Computed values

Within r2SCAN-D4//ωB97X-D3(BJ), the gas-phase dissociative electron attachment e⁻ + NiH(iPr-amd) → Ni(iPr-amd) + H⁻ (iPr-amd: N,N'-diisopropylacetamidinato) (remark: not checked against measurements) is found to have a thermodynamic threshold (T = 0 K) of 2.14 eV.
Within CCSD(T)//ωB97X-D3(BJ), the gas-phase ion-pair formation e⁻ + LaH(iPr)2 → La(iPr)2⁺ + H⁻ + e⁻ (remark: not checked against measurements) is found to have a thermodynamic threshold (T = 0 K) of 6.61 eV.